Simulation summary

LDA+SOC gives Y₃SeS₂ (Immm) a computed band gap of 0.0 eV.
As measured, bulk InAgTe2 (I-42d) has a smallest direct gap of 1.12 eV (300 K, absorption). PBEsol predicts that the InAgTe₂(112̄0) surface (R3m) (6.9 Å film) has a computed smallest direct gap of 0.372 eV.
PBEsol predicts that the NbVN₂(112̄0) surface (P3m1) (7.8 Å film) (remark: doubtful: it includes the strain energy of another functional's geometry) has a surface energy of 1.6 J/m².
r2SCAN predicts that the HgCdTe₂(112̄0) surface (P3m1) (6.9 Å film) has a surface energy of 0.2 J/m².